Computed values

ZrCl4 adsorbed on bare Rh(111), coverage 1.01 per nm², intact by r²SCAN+rVV10 → length of the shortest adsorbate-to-surface Zr-Rh bond 2.35 Å, length of the shortest adsorbate-to-surface Cl-Rh bond 2.41 Å, maximum change in Zr–Cl bond length upon adsorption 0.249 Å